First-principles data

monoclinic P4S6 (tetraphosphorus hexasulfide) (P21/c) / r2SCAN+rVV10 / formation energy: -0.2 eV per atom [measured: P2S3 (phase not stated): formation enthalpy -19.2 kcal/mol (relative to white phosphorus)]
double perovskite barium nickel tungstate / r2SCAN+U / formation energy: -2.6 eV per atom
tetragonal NbNi4As2 (P42/mnm) / r²SCAN / formation energy: -0.3 eV per atom
orthorhombic Pr2CoN3 (Immm) / r2SCAN+rVV10 / formation energy: -1.1 eV per atom
monoclinic Tl2ZrO3 (P21/m) / vdW-DF-cx / formation energy: -2.0 eV per atom
orthorhombic YTa3C4 (Cmmm) / r²SCAN / formation energy: -0.6 eV per atom
Ti4CoBi2 (I4/mcm) / r2SCAN+rVV10 / formation energy: -0.3 eV per atom
fluorite-type manganese difluoride / r²SCAN / formation energy: -2.9 eV per atom [measured: MnF2 (P42/mnm): formation enthalpy -190 kcal/mol (298 K)]
tetragonal PbBi2O6 (P42/mnm) / r²SCAN / formation energy: -1.0 eV per atom
orthorhombic VAs (vanadium arsenide) (Cmcm) / r²SCAN / formation energy: -0.7 eV per atom
monoclinic Sr2ZnAsN (P21/m) / r²SCAN / formation energy: -1.0 eV per atom
RbMgP (P4/nmm) / HSE06 / formation energy: -0.7 eV per atom